{"formula": "Ir4CuAl3", "sg": "P4/mmm", "xc": "optB86b-vdW", "average DOS within approximately ±0.2 eV of the Fermi level [states/eV per atom]": 0.353}
{"formula": "ScHfAu4", "sg": "P4/mmm", "xc": "SOGGA", "average DOS within approximately ±0.2 eV of the Fermi level [states/eV per atom]": 0.264}
{"formula": "NbMoW", "sg": "Imma", "xc": "DFT (LDA)", "average DOS within approximately ±0.2 eV of the Fermi level [states/eV per atom]": 1.214}
{"formula": "CaAu2Si", "sg": "R-3m", "xc": "hybrid DFT (HSE06)", "average DOS within approximately ±0.2 eV of the Fermi level [states/eV per atom]": 0.352, "average electron speed at the Fermi level [10⁵ m/s]": 8.820}
{"formula": "Ni3Ag2Bi", "sg": "P-6m2", "case": "on the lattice of Ni3In2Bi", "xc": "DFT (r2SCAN)", "average DOS within approximately ±0.2 eV of the Fermi level [states/eV per atom]": 0.814}
{"formula": "MgPdCuGe", "sg": "F-43m", "xc": "HSEsol", "average DOS within approximately ±0.2 eV of the Fermi level [states/eV per atom]": 0.224, "average electron speed at the Fermi level [10⁵ m/s]": 11.56}
{"formula": "Zr2Ti2GeSi", "sg": "P4mm", "xc": "DFT-PBEsol", "average DOS within approximately ±0.2 eV of the Fermi level [states/eV per atom]": 0.863, "Hill shear modulus [GPa]": 70.03, "VRH-averaged elastic modulus E [GPa]": 180.1, "single-crystal elastic constant C11 [GPa]": 189.1, "single-crystal elastic constant C12 [GPa]": 131.8, "single-crystal elastic constant C13 [GPa]": 83.20}
{"formula": "PdPtNi2GeSi", "sg": "P4mm", "case": "-2.4% strain applied along the [110] axis", "xc": "SG4", "average DOS within approximately ±0.2 eV of the Fermi level [states/eV per atom]": 0.188, "strain-induced change in total energy [meV per atom]": 6.385, "uniaxial normal stress (compression negative) [GPa]": -6.746}
{"formula": "YCu2Sn", "sg": "Fm-3m", "xc": "DFT-PBEsol", "average DOS within approximately ±0.2 eV of the Fermi level [states/eV per atom]": 0.275, "Hill shear modulus [GPa]": 38.97, "VRH-averaged elastic modulus E [GPa]": 103.4, "single-crystal elastic constant C11 [GPa]": 140.9, "single-crystal elastic constant C12 [GPa]": 78.92, "single-crystal elastic constant C44 [GPa]": 45.44}
{"formula": "AgNiP", "sg": "F-43m", "xc": "hybrid DFT (HSE06)", "average DOS within approximately ±0.2 eV of the Fermi level [states/eV per atom]": 0.461, "average electron speed at the Fermi level [10⁵ m/s]": 8.576}
{"formula": "VNi2Al", "sg": "Fm-3m", "xc": "hybrid DFT (HSE06)", "average DOS within approximately ±0.2 eV of the Fermi level [states/eV per atom]": 0.470, "average electron speed at the Fermi level [10⁵ m/s]": 4.133}
{"formula": "Hf2As2Se", "sg": "P-3m1", "xc": "DFT-PBEsol", "average DOS within approximately ±0.2 eV of the Fermi level [states/eV per atom]": 0.228}
{"formula": "Sc2N", "sg": "R-3m", "xc": "DFT-PBEsol", "average DOS within approximately ±0.2 eV of the Fermi level [states/eV per atom]": 0.673, "average electron speed at the Fermi level [10⁵ m/s]": 3.036, "Hill shear modulus [GPa]": 59.99, "VRH-averaged elastic modulus E [GPa]": 151.3, "single-crystal elastic constant C11 [GPa]": 251.0, "single-crystal elastic constant C12 [GPa]": 64.23}
{"formula": "YRu2GeSi", "sg": "I4mm", "case": "+3% (001) biaxial strain", "xc": "rMS-RPBEl", "remark": "doubtful: the average over energy may be far from the value at the Fermi level itself, and can even change the other way", "average DOS within approximately ±0.2 eV of the Fermi level [states/eV per atom]": 0.457}
{"formula": "ordered Sn0.25Ge0.75", "sg": "R3m", "xc": "HSEsol", "average DOS within approximately ±0.2 eV of the Fermi level [states/eV per atom]": 0.018}
{"formula": "CaAg2Ge2", "sg": "I4/mmm", "case": "with the lattice vectors of CaNi2Ge2", "xc": "HISS", "average DOS within approximately ±0.2 eV of the Fermi level [states/eV per atom]": 0.198}
{"formula": "Ga3PSb2", "sg": "P3m1", "case": "sheared by +3% between the [0001] and [11-20] axes", "xc": "OFR2", "average DOS within approximately ±0.2 eV of the Fermi level [states/eV per atom]": 0.041}
{"formula": "Ti2S", "sg": "P63/mmc", "case": "with the lattice vectors of Zr2S", "xc": "DFT (LDA)", "average DOS within approximately ±0.2 eV of the Fermi level [states/eV per atom]": 0.967}
{"formula": "ZrVMo", "sg": "P3m1", "case": "on the lattice of ZrNbMo", "xc": "DFT-PBEsol", "average DOS within approximately ±0.2 eV of the Fermi level [states/eV per atom]": 1.339, "average electron speed at the Fermi level [10⁵ m/s]": 2.755, "unscreened plasma energy averaged over polarisation directions [eV]": 4.520, "bare in-plane plasma frequency ω_p,ab [eV]": 4.060, "Drude plasma energy ħω_p along the c axis [eV]": 5.321, "⟨ρλ⟩ (orientational average) [10⁻¹⁶ Ω m²]": 8.438}
{"formula": "LaIrSb", "sg": "P63/mmc", "case": "with the lattice vectors of LaNiSb", "xc": "DFT (r2SCAN)", "average DOS within approximately ±0.2 eV of the Fermi level [states/eV per atom]": 0.928, "unscreened plasma energy averaged over polarisation directions [eV]": 4.360, "bare in-plane plasma frequency ω_p,ab [eV]": 4.722, "Drude plasma energy ħω_p along the c axis [eV]": 3.526, "⟨ρλ⟩ (orientational average) [10⁻¹⁶ Ω m²]": 11.66, "resistivity–mean free path product in the basal plane [10⁻¹⁶ Ω m²]": 10.78}
{"formula": "Ca2AgAu4Sb3", "sg": "P-4m2", "xc": "optB88-vdW", "average DOS within approximately ±0.2 eV of the Fermi level [states/eV per atom]": 0.319}
{"formula": "YCoBN", "sg": "P4/nmm", "xc": "DFT-PBEsol", "average DOS within approximately ±0.2 eV of the Fermi level [states/eV per atom]": 0.278, "Hill shear modulus [GPa]": 118.0, "VRH-averaged elastic modulus E [GPa]": 298.3, "single-crystal elastic constant C11 [GPa]": 333.4, "single-crystal elastic constant C12 [GPa]": 156.1, "single-crystal elastic constant C13 [GPa]": 135.1}
{"formula": "La6Al2NO", "sg": "Fm-3m", "xc": "hybrid DFT (HSE06)", "remark": "doubtful", "average DOS within approximately ±0.2 eV of the Fermi level [states/eV per atom]": 0.358}
{"formula": "Au2Ni3Sn2", "sg": "R-3m", "xc": "hybrid DFT (HSE06)", "average DOS within approximately ±0.2 eV of the Fermi level [states/eV per atom]": 0.338}